Fe-Co-Ni compound Fe$_{4}$Co$_{3}$Ni (space group I4/mmm, #139) by N12 -> V/N 11.0 Å³ per atom
Ag-Cu compound AgCu$_{8}$ (space group I4/mmm, #139) by EAM (force field) -> incompressibility 117 GPa
Pb$_{2}$Hg$_{3}$SeTe$_{4}$ (space group I4mm, #107) by DFT (PBEsol) -> ΔE$_{f}$ -0.15 eV atom⁻¹
MgCu$_{2}$O$_{3}$ (magnesium copper oxide) (space group Cmmm, #65) by DFT (r2SCAN) -> volumetric mass density 5.362 g/cm³, mean nearest-neighbor separation 1.935 Å, a 3.882 Å, cell parameter along the b axis 10.89 Å, lattice parameter c 2.922 Å, average distance from the Mg site to its 8 nearest neighbors 2.324 Å
InBiSi$_{2}$O$_{7}$ (space group C2, #5) by DFT (r2SCAN) -> average distance from the In site to its 4 nearest neighbors 2.150 Å
In$_{5}$GaAs$_{2}$Sb$_{4}$ (space group Cm, #8), +0.5% biaxial strain in the (010) plane by sX-LDA -> calculated band gap E$_{g}$ 0.00 eV
Ca$_{4}$SeTe$_{3}$ (space group Cmmm, #65) by DFT (r2SCAN) -> polycrystalline transverse sound velocity 2.604 km/s, Debye temperature Θ$_{D}$ from the average sound velocity 273.3 K
Cs$_{3}$RhH$_{6}$ (cesium rhodium hydride) (space group Fm-3m, #225) by GW (G0W0@HSE06) -> calculated direct band gap 4.838 eV
Ir-Cu-Zn compound Ir$_{3}$CuZn$_{4}$ (space group Cmmm, #65) by DFT (PBEsol) (remark: doubtful: it relaxed to a cell whose proportions differ from the given one's by over 8%) -> V/N 13.1 Å³ per atom
NaBeBi (space group P4/nmm) by hybrid DFT (HSE06) -> ΔE$_{f}$ -0.06 eV atom⁻¹
Ag$_{2}$HgSiSTe$_{3}$ (space group Cm, #8) by MS-PBEl -> calculated band gap E$_{g}$ 0.50 eV
Zr$_{2}$Pt$_{2}$Se$_{7}$Te (space group P3m1, #156), +3.6% shear strain between [1-100] and [11-20] by GFN1-xTB (tight binding) (remark: doubtful: so small a gap may close between the k-points) -> calculated band gap E$_{g}$ 0.04 eV
YGe$_{2}$ (yttrium germanide) (space group P6/mmm, #191) by optPBE-vdW -> V/N 22.2 Å³ per atom
Ta-Cu-Al compound TaCu$_{2}$Al (space group P4/mmm, #123) by hybrid DFT (HSE06) (remark: without LO-TO splitting) -> highest phonon wavenumber at q = 0 (without LO–TO splitting) 282 cm^-1
Pb3Sn2SeTe4 (space group Cm) by PET-OMat-S (machine-learned potential) -> ΔE$_{f}$ -0.39 eV atom⁻¹
Na$_{2}$FeRuO$_{6}$ (sodium iron ruthenium oxide) (space group R-3, #148) by DFT-LDA -> electronic density of states near the Fermi level (within about 0.2 eV) 0.613 states/eV per atom, spin polarization ratio near the Fermi energy 3.51 %, largest single-site spin moment (m$_{max}$) 2.143 Bohr magnetons